Simulation summary

## 1T-ZrS$_{2}$ (space group P$\bar{3}$m1), S 2p3/2 XPS peak
HSE06 results
binding energy below the valence band edge: 160.03 eV

## Ba$_{4}$Zr$_{3}$TiO$_{12}$ (space group I4mm), Zr 3d5/2 XPS peak
HSE06 results
binding energy below the valence band edge: 177.69 eV

## Sr6Rh5O15 (space group R32), Sr 3d5/2 core level
HSE06 results
binding energy below the valence band edge: 130.47 eV

## GdZrF$_{7}$ (space group P2$_{1}$), Zr 3d5/2 XPS peak
HSE06 results
binding energy below the valence band edge: 178.11 eV

## ZrVO$_{4}$ (space group P2/c), Zr 3d5/2 XPS peak
HSE06 results
binding energy below the valence band edge: 179.19 eV

## Gd2Sn2O7 (space group Fd-3m), Sn 3d core level, reference: white tin, in space group 141
r²SCAN results
binding energy below the valence band edge: 484.00 eV
core-level shift: -0.90 eV
core-level shift in the initial-state approximation: -2.65 eV
final-state relaxation component of ΔBE: 1.75 eV

## In7AlP8 (space group F-43m), In 3d5/2 core level
HSE06 results
binding energy below the valence band edge: 441.03 eV

## pyrochlore Y$_{2}$Ge$_{2}$O$_{7}$ (space group Fd$\bar{3}$m), Ge 3d XPS peak, reference: germanium, in space group 227
r²SCAN results
binding energy below the valence band edge: 28.56 eV
core-level shift: -0.80 eV
core-level shift in the initial-state approximation: -1.69 eV
final-state relaxation component of ΔBE: 0.89 eV

## α-GeTe (space group R3m), Ge 3d XPS peak, reference: germanium, in space group 227
r²SCAN results
binding energy below the valence band edge: 29.75 eV
core-level shift: 0.39 eV
core-level shift in the initial-state approximation: 0.47 eV
final-state relaxation component of ΔBE: -0.07 eV

## alpha-SnWO$_{4}$, O 1s XPS peak, reference: IrO2, in space group 136
r²SCAN results
binding energy below the valence band edge: 529.35 eV
core-level shift: -0.65 eV
core-level shift in the initial-state approximation: -1.64 eV
final-state relaxation component of ΔBE: 0.98 eV

## orthorhombic CaZrO$_{3}$ (space group Pnma), Zr 3d XPS peak, reference: zirconium, in space group 194
r²SCAN results
binding energy below the valence band edge: 178.88 eV
core-level shift: 0.08 eV
core-level shift in the initial-state approximation: -2.13 eV
final-state relaxation component of ΔBE: 2.22 eV

## Pb$_{4}$ZrTi$_{3}$O$_{12}$ (space group I4mm), Ti 2p XPS peak, reference: titanium, in space group 194
r²SCAN results
binding energy below the valence band edge: 455.61 eV
core-level shift: 1.81 eV
core-level shift in the initial-state approximation: 0.06 eV
final-state relaxation component of ΔBE: 1.76 eV

## Ir$_{2}$S$_{3}$ (space group Pbcn), Ir 4f7/2 XPS peak
HSE06 results
binding energy below the valence band edge: 60.09 eV

## ZrTiO$_{4}$ (space group P2/c), Ti 2p XPS peak, reference: titanium, in space group 194
r²SCAN results
binding energy below the valence band edge: 455.11 eV
core-level shift: 1.31 eV
core-level shift in the initial-state approximation: -0.57 eV
final-state relaxation component of ΔBE: 1.87 eV

## 2H-NiBaO3, Ni 2p core level, reference: NiAl, in space group 221
r²SCAN results
binding energy below the valence band edge: 854.95 eV
core-level shift: 2.15 eV
core-level shift in the initial-state approximation: 1.19 eV
final-state relaxation component of ΔBE: 0.96 eV

## LaY3O6 (space group Ia-3), O 1s core level
HSE06 results
binding energy below the valence band edge: 526.02 eV